Computed values

[rev-vdW-DF2] vanadium disilicide (VSi₂) (space group P6₂22), (10-11) slab, outer planes as cut: Si2/Si/VSi/V at depths of 0.0/0.6/1.1/1.7 Å (remark: not checked against measurements): WF = 5.12 eV; vs measured: VSi2 (P6222): work function = 3.2 eV (298 K)